| Formula | Symmetry | System | Functional | Remark | Surface energy per unit area [J m-2] |
|---|---|---|---|---|---|
| RhPt5 | P4/mmm | (110) surface, 3.9 Å film | PBEsol | - | 2.33 |
| lanthanum yttrium scandium oxide (LaY$_{2}$ScO$_{6}$) | No. 8 | (010) face, d$_{slab}$ = 3.7 Å | SevenNet-0 (machine-learned potential) | - | 0.85 |
| TlHfS$_{2}$Cl | No. 11 | (010) face, d$_{slab}$ = 12.8 Å | r²SCAN | - | 0.43 |
| strontium platinum tin arsenide (SrPt$_{2}$SnAs) | No. 11 | (010) face, d$_{slab}$ = 6.7 Å | PBEsol | - | 0.86 |
| scandium antimonide (ScSb) | No. 194 | (11$\bar{2}$0) face, d$_{slab}$ = 4.1 Å | r²SCAN | - | 0.77 |
| intermetallic Ta$_{2}$Ru | No. 139 | (001) face, d$_{slab}$ = 14.5 Å | vdW-DF2 | doubtful: it includes the strain energy of another functional's geometry | 3.03 |
| Pd3Ni7 | C2/m | (100) surface, 12.7 Å film | PBEsol | - | 2.30 |
| nickel tin antimonide (Ni$_{2}$SnSb) | No. 187 | (11$\bar{2}$0) face, d$_{slab}$ = 9.8 Å | LDA | doubtful: it includes the strain energy of another functional's geometry | 1.43 |
| ScPd4Au5 | P-1 | (001) surface, 12.1 Å film | HSE06 | doubtful: it includes the strain energy of another functional's geometry | 1.22 |
| intermetallic Mg$_{4}$La$_{2}$AuAg | No. 38 | (110) face, d$_{slab}$ = 9.9 Å | r2SCAN+SOC | doubtful: it includes the strain energy of another functional's geometry | 1.14 |
| Ba2GeO2S2 | P21/m | (010) surface, 12.2 Å film | r²SCAN | - | 0.50 |
| intermetallic LaNi$_{2}$Ga | No. 194 | (10$\bar{1}$0) face, d$_{slab}$ = 14.4 Å | HSEsol | doubtful: it includes the strain energy of another functional's geometry | 1.70 |
| intermetallic RuRhCoAl$_{3}$ | No. 156 | (11$\bar{2}$0) face, d$_{slab}$ = 8.3 Å | MACE-MPA-0 (machine-learned potential) | - | 2.12 |
| intermetallic BaMgGa$_{3}$ | No. 119 | (100) face, d$_{slab}$ = 11.3 Å | r²SCAN | - | 0.83 |
| intermetallic Pd$_{8}$Cu$_{3}$ | No. 12 | (001) face, d$_{slab}$ = 9.4 Å | r²SCAN | - | 1.89 |
| HfSi$_{2}$C$_{3}$ | No. 44 | (100) face, d$_{slab}$ = 4.8 Å | r²SCAN | - | 2.30 |
| intermetallic NbSn | No. 63 | (010) face, d$_{slab}$ = 10.2 Å | MS-B86bl | doubtful: it includes the strain energy of another functional's geometry | 1.18 |
| Ba4AsBr5 | Immm | (100) surface plane, thickness t = 4.9 Å | LDA | doubtful: it includes the strain energy of another functional's geometry | 0.43 |
| Mg$_{2}$Cd$_{3}$Se$_{2}$Te$_{3}$ | No. 44 | (010) face, d$_{slab}$ = 8.9 Å | LDA | doubtful: it includes the strain energy of another functional's geometry | 0.44 |
| intermetallic Ba$_{3}$Ag$_{2}$Sn$_{2}$ | No. 12 | (010) face, d$_{slab}$ = 9.9 Å | LDA | - | 0.84 |
| Cu3Si2 | R-3m | (10-11) surface, 6.9 Å film | vdW-DF-C09 | doubtful: it includes the strain energy of another functional's geometry | 1.75 |
| intermetallic SrAg$_{2}$Zn | No. 166 | (11$\bar{2}$0) face, d$_{slab}$ = 9.1 Å | r2SCAN+SOC | - | 0.77 |
| hafnium oxide (HfO$_{2}$) | No. 29 | (110) face, d$_{slab}$ = 10.9 Å | r²SCAN | - | 1.76 |
| ScNb2O6 | P21/c | (001) surface, 8.5 Å film | SevenNet-l3i5 (machine-learned potential) | - | 0.77 |